First-principles data

compound  system  theory  remark  result
α-SnO  V_O–N_O center, charge -1, atom: Sn with 1 N at 2.15 Å and 2 O at 2.27 to 2.32 Å, 2.2 Å from the defect  r2SCAN ΔSCF  such values missed their lab check, which had only other elements  core-level Sn 3d binding-energy shift (relative to the perfect crystal) -0.83 eV; initial-state part of the Sn 3d shift (relative to the perfect crystal) -0.35 eV; final-state (screening) part of the Sn 3d shift (relative to the perfect crystal) -0.48 eV
alpha-GaN  Sn_Ga–Sc_Ga center, charge +1, atom: Sn with 4 N at 2.03 to 2.05 Å, part of the defect  r2SCAN ΔSCF  such values missed their lab check, which had only other elements  core-level Sn 3d binding-energy shift (relative to Sn on Ga's site at charge +1) -0.04 eV; initial-state part of the Sn 3d shift (relative to Sn on Ga's site at charge +1) -0.03 eV; final-state (screening) part of the Sn 3d shift (relative to Sn on Ga's site at charge +1) -0.01 eV